Simulation summary

With PBEsol, we obtain for the tetragonal Nb4VIr5(110) surface (space group P4/mmm) (film 4.0 angstroms in thickness) a surface energy γ of 2.99 J/m².
With HSE06, we obtain for the hexagonal La6InSn2(10-10) surface (space group P-62m) (film 15.0 angstroms in thickness) (remark: doubtful: it includes the strain energy of another functional's geometry) a surface energy γ of 0.84 J/m².
Calculations on the (110) surface of NiCuAl (space group I4mm) (4.1 Å film) with PBEsol yield a surface energy γ of 1.66 J/m².
Calculations on the hexagonal ZrRhAs(10-10) surface (space group P-62m) (film 22.9 angstroms in thickness) with HSE06 (remark: doubtful: it includes the strain energy of another functional's geometry) yield a surface energy γ of 2.10 J/m².
Calculations on the rhombohedral Al3B2As5(11-20) surface (space group R3m) (film 5.6 angstroms in thickness) with r2SCAN yield a surface energy γ of 0.64 J/m².
Calculations on the orthorhombic Sc5Si2Te2(100) surface (space group Cmce) (film 14.2 angstroms in thickness) with PET-OMat-S (machine-learned potential) yield a surface energy γ of 0.32 J/m².
With r²SCAN+rVV10, we obtain for the tetragonal CoAu2Zn5(100) surface (space group I4/mmm) (film 9.8 angstroms in thickness) (remark: doubtful: it includes the strain energy of another functional's geometry) a surface energy γ of 1.54 J/m².
Calculations on the tetragonal CoPt2Ni(100) surface (space group I4/mmm) (film 7.5 angstroms in thickness) with r2SCAN yield a surface energy γ of 2.22 J/m².
With LDA, we obtain for the (110) surface of Ag2CdGeSe2Te2 (space group Fmm2) (9.2 Å film) (remark: doubtful: it includes the strain energy of another functional's geometry) a surface energy γ of 0.49 J/m².
With HISS, we obtain for the tetragonal Pb3SnSe3Te(110) surface (space group P4mm) (film 15.7 angstroms in thickness) (remark: doubtful: it includes the strain energy of another functional's geometry) a surface energy γ of 0.18 J/m².
With r2SCAN, we obtain for the tetragonal NiFe(100) surface (space group P4/nmm) (film 3.7 angstroms in thickness) (remark: doubtful: it includes the strain energy of another functional's geometry) a surface energy γ of 2.46 J/m².
Calculations on the (010) surface of In4PAs3 (space group Cm) (6.4 Å film) with PBEsol yield a surface energy γ of 0.61 J/m².